Calculated properties

| Formula | Case | Theory | Remark | Result |
|---|---|---|---|---|
| Al(N(CH3)2)3* -> Al(N(CH3)2)2* + N(CH3)2* on Al/Ni-terminated NiAl(110) with 3.7×10¹⁴ PF3 cm⁻² preadsorbed | A = 1.64 nm² | harmonic transition-state theory on RPBE//rev-vdW-DF2 | may be too fast, as any rise to the separated fragments isn't counted | base-10 logarithm of the reaction probability per incident gas molecule at 300 °C, if not blocked by the layer -34.8 |
| H2O2* → OOH* + H* on Ir(111) precovered with 2.9 PF3/nm² | A = 1.03 nm² | harmonic transition-state theory on optB88-vdW//rev-vdW-DF2 | the same calculation in rev-vdW-DF2 missed its lab check on clean surfaces' barriers; any barrier to entering the layer is left out; may be too fast, as any rise to the separated fragments isn't counted; a reactant or product has no intact minimum; further bonds break past the saddle | base-10 logarithm of the reaction probability per incident gas molecule at 300 °C, if not blocked by the layer -1.7 |
| the reaction SiHCl3* → SiHCl2* + Cl* on Si-terminated TaSi2(10-12) precovered with 7.9 CH3 per nm² | 1.53 nm² cell | harmonic transition-state theory on r²SCAN+rVV10//rev-vdW-DF2 | the same calculation in rev-vdW-DF2 missed its lab check on clean surfaces' barriers; the layer has a lower arrangement that the search missed; the barrier may be too high, as the path starts above the reactants' lowest state; the surface itself rearranges; the layer rearranges into a higher form than its reference, and a lower one may exist; the barrier may be too low, as DFT didn't follow the whole path | base-10 logarithm of the reaction probability per incident gas molecule at 300 °C, if not blocked by the layer -17.8 |
| the reaction HCOOH* → HCOO* + H* on Ru(10-15) precovered with 8.9 CO per nm² | 1.35 nm² cell | harmonic transition-state theory on r²SCAN+rVV10//rev-vdW-DF2 | the same calculation in rev-vdW-DF2 missed its lab check on clean surfaces' barriers; the search may have missed a lower arrangement of the layer; any barrier to entering the layer is left out | base-10 logarithm of the reaction probability per incident gas molecule at 300 °C, if not blocked by the layer 0.0 |
| MoO2Cl2* → MoO2Cl* + Cl* on Mo(321) precovered with 7.2 CO/nm² | A = 1.11 nm² | harmonic transition-state theory on rev-vdW-DF2 | this method missed its lab check on clean surfaces' barriers; the barrier may be too high, as the path starts above the reactants' lowest state; the surface itself rearranges; the layer rearranges into a higher form than its reference, and a lower one may exist; may be too fast, as any rise to the separated fragments isn't counted | base-10 logarithm of the reaction probability per incident gas molecule at 300 °C, if not blocked by the layer 0.0 |
| decomposition of Al(CH3)2Cl* to Al(CH3)2* + Cl* over Al/Sc-terminated Al3Sc(111) in the presence of preadsorbed atomic bromine (7.7 atoms/nm²) | A = 1.16 nm² | harmonic transition-state theory on optB88-vdW//rev-vdW-DF2 | the same calculation in rev-vdW-DF2 missed its lab check on clean surfaces' barriers; the saddle has no imaginary mode on a rigid slab; any barrier to entering the layer is left out; the saddle is mainly another motion than the bond's breaking; may be too fast, as any rise to the separated fragments isn't counted | base-10 logarithm of the reaction probability per incident gas molecule at 300 °C, if not blocked by the layer -10.1 |
| MoOCl4(ads) → MoCl4(ads) + O(ads) on tetragonal MoSi2(112) (Si termination, Si precoverage 16.9 nm⁻²) | A = 1.24 nm² | harmonic transition-state theory on optB88-vdW//rev-vdW-DF2 | the same calculation in rev-vdW-DF2 missed its lab check on clean surfaces' barriers; the layer has a lower arrangement that the search missed; the surface itself rearranges; counts from the reactant's rearranged layer; only an estimate, as no saddle converged | log10 of the reaction probability per gas-surface collision at 300 °C 0.0 |
| the reaction Rh(MeCp)(chd)* → Rh(chd)* + (MeCp)* on Rh(211) precovered with 7.9 O per nm² | 1.78 nm² cell, chd: 1,3-cyclohexadiene | harmonic transition-state theory on RPBE//rev-vdW-DF2 | the layer rearranges into a higher form than its reference, and a lower one may exist; may be too fast, as any rise to the separated fragments isn't counted | base-10 logarithm of the reaction probability per incident gas molecule at 300 °C, if not blocked by the layer -23.3 |
| HCl* to Cl* + H* step over Si-terminated Mo3Si(110) pre-covered by C at 8.9 per nm² | A = 1.35 nm² | harmonic transition-state theory on rev-vdW-DF2 | this method missed its lab check on clean surfaces' barriers; the surface itself rearranges; may include a further rebuilding of the surface; any barrier to entering the layer is left out | base-10 logarithm of the reaction probability per incident gas molecule at 300 °C, if not blocked by the layer -0.7 |
| WSi2(112) surface reaction SiCl4* → SiCl3* + Cl* (tetragonal structure, Si-terminated slab, 8.0 at./nm² of preadsorbed Cl) | A = 1.24 nm² | harmonic transition-state theory on rev-vdW-DF2 | this method missed its lab check on clean surfaces' barriers; the layer has a lower arrangement that the search missed; the barrier may be too high, as the path starts above the reactants' lowest state; the surface itself rearranges; the layer rearranges into a higher form than its reference, and a lower one may exist; may include a further rebuilding of the surface; may be too fast, as any rise to the separated fragments isn't counted | base-10 logarithm of the reaction probability per incident gas molecule at 300 °C, if not blocked by the layer -27.2 |
| reaction Ru(tmm)(CO)3* → Ru(CO)3* + tmm* on Al-terminated RuAl(100) precovered with 14.9 Al per nm² | 1.61 nm² cell, tmm: trimethylenemethane | harmonic transition-state theory on r²SCAN+rVV10//rev-vdW-DF2 | the same calculation in rev-vdW-DF2 missed its lab check on clean surfaces' barriers; the barrier may be far too high, as the path may not begin at the reactant's lowest pose; the surface itself rearranges; the layer is metastable; the path may rise further; only an estimate, as no saddle converged; may be too fast, as any rise to the separated fragments isn't counted | log10 of the reaction probability per gas-surface collision at 300 °C 0.0 |
| Si2Cl6* → SiCl2SiCl3* + Cl* on Co-precovered Co/Si-terminated CoSi(100) (20.5 Co/nm²) | A = 1.17 nm² | harmonic transition-state theory on r²SCAN+rVV10//rev-vdW-DF2 | the same calculation in rev-vdW-DF2 missed its lab check on clean surfaces' barriers; the energy of spin polarization is rev-vdW-DF2's; the slab's lower magnetic state isn't used; may be too fast, as any rise to the separated fragments isn't counted; further bonds break past the saddle | log10 of the reaction probability per gas-surface collision at 300 °C 0.0 |
| the reaction NbF5* → NbF4* + F* on Si-terminated NbSi2(10-12) precovered with 13.7 Si per nm² | 1.53 nm² cell | harmonic transition-state theory on rev-vdW-DF2 | this method missed its lab check on clean surfaces' barriers; the layer has a lower arrangement that the search missed; may be too fast, as any rise to the separated fragments isn't counted | log10 of the reaction probability per gas-surface collision at 300 °C 0.0 |
| the reaction TiF4* → TiF3* + F* on Si-terminated C54-TiSi2(111) precovered with 10.3 Cl per nm² | 1.36 nm² cell | harmonic transition-state theory on optB88-vdW//rev-vdW-DF2 | the same calculation in rev-vdW-DF2 missed its lab check on clean surfaces' barriers; the surface itself rearranges; counts from the reactant's rearranged layer; the top may be too high, as its layer is in a higher form than the reactant's; may include a further rebuilding of the surface; a lower path, on which other bonds change too, may exist; only an estimate, as no saddle converged; may be too fast, as any rise to the separated fragments isn't counted | base-10 logarithm of the reaction probability per incident gas molecule at 300 °C, if not blocked by the layer -23.1 |
| reaction SiH3N(CH3)2* → SiH2N(CH3)2* + H* on Ni/Si-terminated NiSi(111) precovered with 1.9 (Cp) per nm² | A = 1.54 nm² | harmonic transition-state theory on optB88-vdW//rev-vdW-DF2 | the same calculation in rev-vdW-DF2 missed its lab check on clean surfaces' barriers; the saddle has no imaginary mode on a rigid slab; any barrier to entering the layer is left out; the saddle is mainly another motion than the bond's breaking; may be too fast, as any rise to the separated fragments isn't counted | base-10 logarithm of the reaction probability per incident gas molecule at 300 °C, if not blocked by the layer -0.2 |
| reaction PtF6* → PtF5* + F* on Si-terminated PtSi(011) (axes b < a < c) precovered with 3.8 CH3 per nm² | A = 1.58 nm² | harmonic transition-state theory on optB88-vdW//rev-vdW-DF2 | the same calculation in rev-vdW-DF2 missed its lab check on clean surfaces' barriers; any barrier to entering the layer is left out; no saddle, as the path falls straight to the products; may be too fast, as any rise to the separated fragments isn't counted; further bonds break past the saddle | base-10 logarithm of the reaction probability per incident gas molecule at 300 °C, if not blocked by the layer 0.0 |